DFT results

Crystal & Theory & Remark & ΔE‡ from the separately adsorbed reactants [eV] \\
\hline
surface reaction CH(ads) + O(ads) → OH(ads) + C(ads) on Ru(0001) & rev-vdW-DF2 & this method missed its lab check & 1.91 \\
cyclo[CCCH$_2$CHCCHCHCH$_2$]* + O* → cyclo[CCCH$_2$CHCCCHCH$_2$]* + OH* on Rh(211) & r²SCAN+rVV10//rev-vdW-DF2 & the same calculation in rev-vdW-DF2 missed its lab check; the slab's lower magnetic state isn't used & 1.26 \\
reaction MoO$_2$I$_2$* + Si* → MoO$_2$I* + SiI* on the Mo(110) surface & optB88-vdW//rev-vdW-DF2 & the same calculation in rev-vdW-DF2 missed its lab check & 1.37 \\
cyclo[C(CHCH$_2$)CHCHCHCH]* + O* → cyclo[C(CHCH)CHCHCHCH]* + OH* on Ir(211) & optB88-vdW//rev-vdW-DF2 & the same calculation in rev-vdW-DF2 missed its lab check & 1.67 \\